Computed values

crystal	symmetry	system	theory	remark	result
α-MoO3	-	interstitial Al (Al_i)	the study of a defect in HSE06 (with r2SCAN+rVV10's lattice and size correction)	-	EC − ED (HSE06) 1.10 eV; deepest defect transition level measured from the nearer of the VBM and CBM (HSE06) 1.33 eV
BiO4Sc	P2/c, No. 13	-	HSE06 hybrid DFT	-	calculated band gap Eg 2.56 eV
Au2S3SnTeZn	Cm, No. 8	-	r2SCAN+rVV10	-	net spin moment 0.00 μB per atom
Cr3Mo4	I4/mmm, No. 139	spin-unpolarized	r2SCAN meta-GGA	-	V/N 13.9 A^3/atom
Ga2GeN4Zn (110) surface	I-42m, No. 121	-	r2SCAN+rVV10	-	electron affinity (semilocal DFT) 3.98 eV; IE (semilocal DFT) 6.19 eV
Nb6PdRh (201) surface	Pm-3, No. 200	-	r2SCAN meta-GGA	-	E_surf 2.59 J/m^2
Ir2La3	R-3, No. 148	-	DFT-LDA	-	μs (repulsion due to spin fluctuations) 0.28
Nb2S3 (10-1) surface	P21/m, No. 11	-	r2SCAN meta-GGA	-	electron work function 4.84 eV
Ni2RhZr (221) surface	Cmcm, No. 63	-	r2SCAN meta-GGA	-	E_surf 2.30 J/m^2
Tb2GeCl2	P-3m1	-	r2SCAN+D4	-	bulk modulus 29 GPa
In2S2Se2Sr	Cccm, No. 66	start: r²SCAN	G0W0@r2SCAN	-	lowest direct r2SCAN+G0W0 bandgap 3.41 eV; lowest direct bandgap relative to the fundamental bandgap (one-shot GW from r2SCAN) 0.07 eV
NbMoN2	Pmmn	-	r2SCAN meta-GGA	-	modulus of rigidity (G) 185 GPa; Young's modulus 472 GPa
NaO4ScTi	Pmc21, No. 26	-	r2SCAN meta-GGA	-	high-frequency dielectric constant ε∞ (r2SCAN) 4.59
Cr7Mg16N24Te	Pm, No. 6	-	r2SCAN meta-GGA	-	V/N 12.0 A^3/atom
CaCoSi4O10	P4/ncc	-	r2SCAN+U	the magnetic order is undecided	maximum local magnetic moment 2.56 Bohr magnetons; net magnetization 0.17 T; energy gain of the FM state over the most stable alternative spin configuration 0.0 meV per magnetic atom
YTa7O19	P-6c2	-	r2SCAN meta-GGA	-	net spin moment 0.00 μB per atom
La2TiO5	Pnma	-	r2SCAN meta-GGA	-	calculated band gap Eg 3.84 eV
MoPt3Si4 (013) surface	Pnma, No. 62	-	r2SCAN meta-GGA	-	E_surf 1.76 J/m^2
Mg5Sc6Sn	Cmmm, No. 65	-	r2SCAN meta-GGA	-	maximum local magnetic moment 0.32 Bohr magnetons; net magnetization 0.00 T; magnitude of the spin polarization at the Fermi level 0.00 %; energy gain of the FM state over the most stable alternative spin configuration -5 meV per magnetic atom
Rh2Y (11-23) surface	P63/mmc, No. 194	-	r2SCAN+rVV10	-	E_surf 2.19 J/m^2
half-Heusler BiDyPt	-	-	revTPSS	4f levels left out	calculated band gap Eg 0.00 eV
K3Li12O16RbSi4	I4/m, No. 87	-	DFT (PBEsol)	-	modulus of rigidity (G) 39 GPa; Young's modulus 99 GPa
AlLuPd	Imma, No. 74	-	r2SCAN meta-GGA	-	formation enthalpy -0.85 eV atom⁻¹
MnTi2O4	I41/a	-	r2SCAN+U	-	energy to create one oxygen vacancy on a crystal facet 5.63 eV